First-principles data

* zinc(II) oxide, nitrogen-silver pair (NO–AgZn), charge +3, spin 1/2, about Cs symmetry, nucleus: Zn with 3 O at 1.89 to 1.90 Å, 2.55 Å from the atom with the most spin: DD-PBE0 on HSE06 geometries ⁶⁷Zn quadrupolar coupling constant C_Q 63.6 MHz, local spin population from Voronoi analysis 0.004 electrons
* threefold-coordinated Si atom with one dangling bond and three C neighbours, near the interface between SiO2 and 4H-SiC(1-100), 0.2 Å into the 4H-SiC from interface 1, total charge 0, reaction: Si• + HF → Si-F + H: RPBE (remark: one path at one site in one model; the released atom ends up bonded, not free; a higher saddle may be missing; the products have a lower arrangement; not checked against measurements) barrier height for the reverse reaction 0.75 eV
* clean Si-Co-Si trilayer-terminated CoSi2(111), W atom (in Cl2OW; bonded to O and 2 Cl, and to 3 Si and 3 Co of the surface) of reacted WOCl4 (split into Cl2OW (on Co and Si), Cl (on Si) and Cl (on Co and Si)), surface concentration Γ = 0.91 nm⁻²: r2SCAN+rVV10 (remark: other products may be lower) W-Co bond length to surface (max) 2.65 Å, height h above the top non-H atom of the adsorbate-free slab 0.9 Å
* β-Si3N4 (P63/m), B on Si's site next to Mg on Si's site, charge 0, spin 1/2, about C1 symmetry, nucleus: N with 1 N at 1.44 Å, 1 Si at 1.85 Å and 1 Mg at 2.06 Å, with the most spin: DFT-HSE06 net p-electron spin within the atom's projector augmented-wave sphere 0.508 electrons